ZnCdSSe in No. 156 by Stillinger-Weber (force field) => lowest optical phonon at the zone centre (negative if imaginary) 89.46 cm⁻¹
GeSi5 in No. 156, at 3 gigapascals by PET-MAD-S 1.6 (machine-learned potential) => lowest optical phonon at the zone centre (negative if imaginary) 57.58 cm⁻¹
MoB2 in No. 194 by r²SCAN => lowest optical phonon at the zone centre (negative if imaginary) 203.6 cm⁻¹
2H-SiC in No. 186, -1.5% uniaxial deformation along [11-20] by GFN1-xTB (tight binding) => lowest optical phonon at the zone centre (negative if imaginary) 233.3 cm⁻¹
GaInPAs in No. 160, +1.5% uniaxial deformation along [0001] by PBEsol => lowest optical phonon at the zone centre (negative if imaginary) 55.95 cm⁻¹
dhcp Al in No. 194, (0001) plane strained biaxially by +3% by PBEsol => lowest optical phonon at the zone centre (negative if imaginary) 92.45 cm⁻¹
Co3Ni2Ag in P-3m1 by EAM (force field) => lowest optical phonon at the zone centre (negative if imaginary) 44.67 cm⁻¹
CoTiGe2 in No. 31 by PET-OMat-S (machine-learned potential) => lowest optical phonon at the zone centre (negative if imaginary) 75.05 cm⁻¹
CdI2-type PtSe2, (0001) plane strained biaxially by +2.4%, remaining dimensions unchanged by optB88-vdW (remark: doubtful: it relaxed to a cell whose proportions differ from the given one's by over 8%) => lowest optical phonon at the zone centre (negative if imaginary) 154.9 cm⁻¹
HfCdRb2S4 in No. 187 by PET-OMat-S (machine-learned potential) => lowest optical phonon at the zone centre (negative if imaginary) 19.58 cm⁻¹
In6SbAs2P3 in No. 157, (0001) plane strained biaxially by -2% by PBE => lowest optical phonon at the zone centre (negative if imaginary) 41.81 cm⁻¹
Cd2AsI in No. 156 by PET-OMAD-S+D3(BJ) (machine-learned potential) => lowest optical phonon at the zone centre (negative if imaginary) 36.07 cm⁻¹
SnMg2SiN4 in No. 82 by PET-OMAD-S+D3(BJ) (machine-learned potential) => lowest optical phonon at the zone centre (negative if imaginary) 218.0 cm⁻¹
HgCdSTe in No. 160, (0001) plane strained biaxially by +3%, remaining dimensions unchanged by PBE => lowest optical phonon at the zone centre (negative if imaginary) 18.54 cm⁻¹
TiNa4P2O9 in No. 67 by PBEsol => lowest optical phonon at the zone centre (negative if imaginary) -100.6 cm⁻¹
Zn3Pt2 in No. 194 by PBEsol => lowest optical phonon at the zone centre (negative if imaginary) 44.97 cm⁻¹
InScN2 in No. 31, +2.4% uniaxial deformation along [001] by PBEsol => lowest optical phonon at the zone centre (negative if imaginary) 92.93 cm⁻¹, mean electronic relative permittivity 7.016, long-wavelength refractive index (mean over directions) 2.649
marcasite-type OsP2, +1.6% uniaxial deformation along [010], cell otherwise fixed by PBE => lowest optical phonon at the zone centre (negative if imaginary) 149.4 cm⁻¹
Bi2Mg2Ca in No. 164, +3% uniaxial deformation along [0001] by PET-MAD-S 1.6 (machine-learned potential) => lowest optical phonon at the zone centre (negative if imaginary) 56.58 cm⁻¹
MoWN2 in No. 25, (001) plane strained biaxially by +3%, remaining dimensions unchanged by PBE => lowest optical phonon at the zone centre (negative if imaginary) -95.38 cm⁻¹
stibiocolumbite (SbNbO4), (001) plane strained biaxially by +0.5% by PBEsol => lowest optical phonon at the zone centre (negative if imaginary) 44.57 cm⁻¹, mean electronic relative permittivity 6.304, long-wavelength refractive index (mean over directions) 2.511; vs observed: unstrained SbNbO4 (stibiocolumbite, Pna21): refractive index = 2.3977 (at 589 nm, least principal value, natural mineral, may contain Ta)
Ge2HfTiO6 in No. 107 by PBEsol => lowest optical phonon at the zone centre (negative if imaginary) -188.9 cm⁻¹, mean electronic relative permittivity 6.217, long-wavelength refractive index (mean over directions) 2.493, birefringence (extraordinary less ordinary index) -0.087
Al8Cu2Ni5Co in No. 65 by PET-OMat-S (machine-learned potential) => lowest optical phonon at the zone centre (negative if imaginary) 67.58 cm⁻¹
HfNbSe4 in P-4m2 by MACE-MPA-0 (machine-learned potential) => lowest optical phonon at the zone centre (negative if imaginary) 38.65 cm⁻¹
Ti2CaSrO6 in No. 121, [100], [001] shear strain component = +3% by MACE-MPA-0 (machine-learned potential) => lowest optical phonon at the zone centre (negative if imaginary) -52.05 cm⁻¹
ZnMg3F8 in No. 47 by PBEsol => lowest optical phonon at the zone centre (negative if imaginary) 66.50 cm⁻¹, mean electronic relative permittivity 2.123
GaN in No. 187 by optB88-vdW => lowest optical phonon at the zone centre (negative if imaginary) -83.28 cm⁻¹
AlInAsSb in No. 25, (001) plane strained biaxially by +0.5% by PBE => lowest optical phonon at the zone centre (negative if imaginary) 58.25 cm⁻¹
Sn2InAg5 in No. 25 by PET-OMAD-S (machine-learned potential) => lowest optical phonon at the zone centre (negative if imaginary) 40.47 cm⁻¹
Al2GaIn3P6 in No. 156 by PBEsol => lowest optical phonon at the zone centre (negative if imaginary) 37.13 cm⁻¹
chalcopyrite CdSiAs2 in No. 122, (001) plane strained biaxially by +1.5% by PET-OMat-S+D3(BJ) (machine-learned potential) => lowest optical phonon at the zone centre (negative if imaginary) 40.66 cm⁻¹
PbBaO3 in No. 74, +1% uniaxial deformation along [100] by PET-OMAD-S (machine-learned potential) => lowest optical phonon at the zone centre (negative if imaginary) 54.76 cm⁻¹